Computed values

## an O vacancy in amorphous Sn-Zn oxide (Sn:Zn = 1:2)
r²SCAN results
remark: a learned potential made the glass; probably too shallow; leaves out levels buried in the valence band; some of its traps are shallow in r2SCAN, and may ionise in a larger cell
standard deviation over sites of the occupied Kohn-Sham defect level, charge 0: 0.26 eV